BaBiO(BO3) (Pnma) by r²SCAN with independent particles and HSE06's gap -> Abbe number 32.0, spread of the onset of absorption between polarisations 0.22 eV, electronic permittivity by independent particles 3.72, limiting solar efficiency of a film 500 nm thick 0.0 %, absorption coefficient at 589 nm 0.00 per μm